DFT results

Within DFT (PBEsol), amorphous Co65W35 (melt-quenched, begun with parallel moments) (remark: not fully relaxed; a learned potential made the glass) is found to have a typical nearest-neighbour W–W separation of 2.71 Å, a W-to-closest-Co separation (typ.) of 2.39 Å and a typical nearest-neighbour Co–Co separation of 2.32 Å.